Computed values

| crystal | space group | functional | electronic density of states at the Fermi level N(EF) [per eV per atom] |
|---|---|---|---|
| Ti6GaC4 | Cmcm, no. 63 | r²SCAN | 0.41 |
| MgAu2In | P2/m, no. 10 | r²SCAN | 0.30 |